Simulation summary

According to DFT-r2SCAN, the (010) surface of LaRh (Cmcm) (ending in La over Rh) has a surface energy γ of 0.7 J/m^2.
According to r²SCAN+U, a (11-1)-oriented surface of MnGa2F6 (C2/c, no. 15) (terminated by F (out of GaF4), with Ga, GaF3 (out of GaF4) and F beneath) has a surface energy γ of 0.6 J/m^2.
According to DFT-r2SCAN, a (10-11)-oriented surface of GdZnTl (P6_3/mmc, no. 194) (terminated by a half layer of Gd, with Zn beneath) has a surface energy γ of 1.1 J/m^2.
At the DFT-r2SCAN level, a (210)-oriented surface of VIrSi (Pnma, no. 62) (Si-terminated, with V beneath) shows a surface energy γ of 2.4 J/m^2.
According to DFT-r2SCAN, a (10-14)-oriented surface of nitratine (nitrate of soda) (R-3c, no. 167) (O-terminated, with NaNO beneath) has a surface energy γ of 0.2 J/m^2.
According to DFT-r2SCAN, a (011)-oriented surface of BaBi2O6 (Fddd, no. 70) (O-terminated, with O and Bi beneath) has a surface energy γ of 0.7 J/m^2.
At the DFT-r2SCAN level, a (101)-oriented surface of CuAuAl4 (P4/mmm, no. 123) (Al-terminated, with Al and CuAu beneath) shows a surface energy γ of 1.3 J/m^2.
At the DFT-r2SCAN level, a (10-11)-oriented surface of Ti2GeN (P6_3/mmc, no. 194) (terminated by a half layer of N, with Ge beneath) shows a surface energy γ of 1.7 J/m^2.
According to DFT-r2SCAN, a (0001)-oriented surface of In2S3 (diindium trisulfide) (R-3c, no. 167) (In-terminated, with 3 S beneath) has a surface energy γ of 0.2 J/m^2.
According to r²SCAN+rVV10, the (001) surface of Tl5Se2I (I4/mcm) (ending in half a plane of I over 2 Tl) has a surface energy γ of 0.3 J/m^2.
At the DFT-r2SCAN level, a (10-1)-oriented surface of Pb2O3 (dilead trioxide) (P2_1/c, no. 14) (O-terminated, with O and O beneath) shows a surface energy γ of 0.6 J/m^2.
At the DFT-r2SCAN level, a (10-10)-oriented surface of Sc2Fe3Al (P6_3/mmc, no. 194) (Sc2Fe-terminated, with 2 Fe beneath) shows a surface energy γ of 1.9 J/m^2.
At the DFT-r2SCAN level, a (001)-oriented surface of Ba2CaF6 (Immm, no. 71) (terminated by a half layer of CaF2, with 2 F beneath) shows a surface energy γ of 0.5 J/m^2.
At the DFT-r2SCAN level, a (100)-oriented surface of YB2C2 (P4/mbm, no. 127) (terminated by a half layer of Y, with B beneath) shows a surface energy γ of 2.3 J/m^2.
At the DFT-r2SCAN level, a (10-10)-oriented surface of SrHg3 (P6_3/mmc, no. 194) (terminated by 2 Hg, with Hg beneath) shows a surface energy γ of 0.5 J/m^2.
According to DFT-r2SCAN, the (100) surface of SrRhSi2 (P21/m) (ending in Sr over Si) has a surface energy γ of 1.0 J/m^2.
According to r²SCAN+U, a (010)-oriented surface of Ba2Ni2ClF7 (P2_1/m, no. 11) (terminated by a half layer of F, with Ba2Ni2ClF beneath) has a surface energy γ of 0.6 J/m^2.
At the DFT-r2SCAN level, a (100)-oriented surface of full-Heusler Ni2TiSn (terminated by a half layer of Ni, with TiSn beneath) shows a surface energy γ of 2.1 J/m^2.
At the DFT-r2SCAN level, a (001)-oriented surface of AgMn(PO4)2 (C2/m, no. 12) (terminated by a half layer of Ag, with O beneath) shows a surface energy γ of 0.5 J/m^2.
At the DFT-r2SCAN level, a (010)-oriented surface of HfZr5N6 (C2/m, no. 12) (Zr2N2-terminated, with HfZrN2 beneath) shows a surface energy γ of 2.8 J/m^2.
At the DFT-r2SCAN level, a (10-10)-oriented surface of IrGe4 (P3_121, no. 152) (Ge-terminated, with Ge beneath) shows a surface energy γ of 1.1 J/m^2.
At the DFT-r2SCAN level, a (001)-oriented surface of BaSrAuGe2Si (Fmmm, no. 69) (terminated by a half layer of Ba, with 2 Ge beneath) shows a surface energy γ of 0.9 J/m^2.
At the DFT-r2SCAN level, a (001)-oriented surface of MnFeGe (Pmmn, no. 59) (Mn-terminated, with Ge beneath) shows a surface energy γ of 1.0 J/m^2.
According to r²SCAN+U, a (010)-oriented surface of MnFeSi2O6 (C2/c, no. 15) (terminated by a half layer of Fe, with 2 O beneath) has a surface energy γ of 0.9 J/m^2.